Simulation summary

Calculations on monoclinic Li8Sb2O8(O2) in Pc with HSE yield a theoretical least direct gap of 3.79 eV.